formula	case	theory	remark	result
amorphous SiO2 with 4.1 OH per 100 Å² of surface	reaction O-H* + Hf(MeCp)2Me2 → O-Hf(MeCp)Me2* + MeCpH (Hf(MeCp)2Me2 = dimethylbis(methylcyclopentadienyl)hafnium), surface cell area 1.45 nm², p = 10 Pa	transition-state theory on rev-vdW-DF2//r2SCAN+rVV10	this method missed its lab check on sticking probabilities; one patch of a glass that a learned potential made; the saddle may be that of another motion; the slab has a lower form; with estimated vibrations	decadic logarithm of the rate coefficient in s⁻¹ for reaction out of the adsorbed state at 250 °C -1.2
amorphous Si3N4 film surface with NH2 and NH site densities of 4.3 and 4.3 nm⁻², respectively	reaction [C5HF6O2]* + HfCl4 → Cl* + [C5HF6O2]HfCl3 at a full inhibitor layer of hexafluoroacetylacetone (enol) (bound by Hhfac + NH2* → C5HO2F6* + NH3; 1.7 per nm²), surface cell area 1.16 nm², p = 10 Pa	transition-state theory on rev-vdW-DF2//r2SCAN+rVV10	not checked against measurements; its edge-sharing tetrahedra may be unusually reactive; one patch of a glass that a learned potential made; the slab has a lower form; with estimated vibrations	decadic logarithm of the rate coefficient in s⁻¹ for reaction out of the adsorbed state at 250 °C -1.9
bare (0001) face of ruthenium	reaction [C6H5N]H* + Ru(EtCp)(dmpd) → [C6H5N]Ru(EtCp)* + Hdmpd (Ru(EtCp)(dmpd) = (2,4-dimethylpentadienyl)(ethylcyclopentadienyl)ruthenium) at a full inhibitor layer of aniline (bound by aniline → C6H6N* + ½ H2; 1.9 per nm²), surface cell area 1.57 nm², p = 10 Pa	transition-state theory on rev-vdW-DF2//r2SCAN+rVV10	not checked against measurements; with estimated vibrations	decadic logarithm of the rate coefficient in s⁻¹ for reaction out of the adsorbed state at 250 °C -3.6
amorphous Al2O3 with 7.2 OH per nm²	reaction O-H* + AlMe2(OiPr) → O-AlMe(OiPr)* + CH4 (AlMe2(OiPr) = isopropoxodimethylaluminium) at a full inhibitor layer of acetylacetone (enol) (bound by Hacac + OH* → C5H7O2* + H2O; 3.6 per nm²), less one molecule per cell,, 1.11 nm² cell, gas at 10 Pa	transition-state theory on HSE06-D3(BJ)//r2SCAN+rVV10	not checked against measurements; one patch of a glass that a learned potential made; the slab has a lower form; with estimated vibrations	decadic logarithm of the rate coefficient in s⁻¹ for reaction out of the adsorbed state at 250 °C 4.5
bare (110) face of tungsten	reaction [C2H5O]* + Hf(OtBu)4 → OtBu* + [C2H5O]Hf(OtBu)3 (Hf(OtBu)4 = tetrakis(tert-butoxo)hafnium) at a full inhibitor layer of ethanol (bound by EtOH → C2H5O* + ½ H2; 6.7 per nm²), surface cell area 1.48 nm², p = 10 Pa	transition-state theory on rev-vdW-DF2//r2SCAN+rVV10	not checked against measurements; from a constrained structure, not a true saddle; with estimated vibrations	decadic logarithm of the rate coefficient in s⁻¹ for reaction out of the adsorbed state at 250 °C -42.5
amorphous HfO2 with 6.7 OH per 100 Å² of surface	reaction Hf(NMe2)4 → HfC8H24N4(H)* (in which the surface's O-H bond parts, with what it took from the surface in brackets; Hf(NMe2)4 = tetrakis(dimethylamido)hafnium) at a full inhibitor layer of bis(dimethylamino)dimethylsilane (bound by SiMe2(NMe2)2 + H* → SiC4H12N* + C2H7N; 1.7 per nm²), surface cell area 1.19 nm², p = 10 Pa	transition-state theory on rev-vdW-DF2//r2SCAN+rVV10	not checked against measurements; one patch of a glass that a learned potential made; with estimated vibrations	decadic logarithm of the rate coefficient in s⁻¹ for reaction out of the adsorbed state at 250 °C 3.4
bare (110) face of molybdenum	reaction MoOCl4 → MoCl4* + O* at a full inhibitor layer of acetylacetone (enol) (bound by Hacac → C5H7O2* + ½ H2; 3.3 per nm²), surface cell area 1.54 nm², p = 10 Pa	transition-state theory on rev-vdW-DF2//r2SCAN+rVV10	not checked against measurements; each molecule is taken to wait as the bound ion; from a constrained structure, not a true saddle; the adsorbed precursor is ionized, so this holds only at about one per cell; the inhibitors move aside, over an unknown barrier; with estimated vibrations	decadic logarithm of the rate coefficient in s⁻¹ for reaction out of the adsorbed state at 400 °C 1.4